First-principles data

Calculations on the reaction RuCl2(CO)2* → RuCl(CO)2* + Cl* on Al-terminated RuAl(100) with rev-vdW-DF2 (remark: the barrier may be too low, as DFT didn't follow the whole path) yield a Ru–Cl distance in the transition state, breaking bond of 3.54 angstrom, a ν_imag of the transition state (magnitude, slab frozen) of 46 1/cm, a net QTAIM charge on the adsorbate in the transition state of -2.30 e and a ZPE correction to the forward barrier of 0.01 eV.